formula & functional & near-Fermi-level density of states (DOS, window half-width ≈ 0.4 eV) [states/eV per atom] \\
\hline
FeSi-type PtAl & optB88-vdW & 0.243 \\